Calculated properties

Within rVV10, tetragonal Al2GaZr (space group I4/mmm) (at 10 GPa) (remark: without LO-TO splitting) is found to have a maximum zone-center phonon frequency (no LO-TO splitting) of 333 cm⁻¹.
Within BEEF-vdW, rhombohedral Pb3ZnS3Se (space group R3m) is found to have a calculated band gap of 0.82 eV.
Within SevenNet-0 (machine-learned potential), LuNbO4 (space group Cmcm) (remark: without LO-TO splitting) is found to have a maximum zone-center phonon frequency (no LO-TO splitting) of 871 cm⁻¹.
Within DFT-HSE06, CaO (uniaxially strained by +1.6% along [110]) is found to have a calculated band gap of 5.26 eV. As measured, unstrained CaO (Fm-3m) has a band gap of 7.03 eV.
Within RPA@r2SCAN, trigonal AlSc2N3 (space group P-3m1) is found to have a ΔHf of -1.81 eV/atom.
Al8NP7 (space group P-4m2) was studied in DFT-HSE06, where its calculated band gap equals 1.63 eV.
Te2As2S (space group R-3m) (at 1 GPa) was studied in r2SCAN+D3(BJ), where its calculated direct gap Eg,dir equals 0.722 eV.
Within rev-vdW-DF2, hexagonal AlAg2 (space group P-62m) is found to have a ΔHf of -0.09 eV/atom.